DFT results

r2SCAN+rVV10 gives a surface O atom (bonded to 3 Hf, and to Hf of the adsorbate; 1.4 Å below the adsorbate-free surface's top heavy atom) beside reacted HfBr4 (split into Br3Hf (on Hf and O) and Br (on Hf)) on hydroxylated m-HfO<sub>2</sub>(-111) slab with 2.3 singly coordinated and 2.3 bridge-bonded OH groups per nm² of surface (θ = 0.76 nm⁻²) (remark: other products may be lower) a shortest bond length O-Hf of 2.20 Å, a longest bond length O-Hf of 2.39 Å and a bond length O-Hf (to the adsorbate) of 2.09 Å.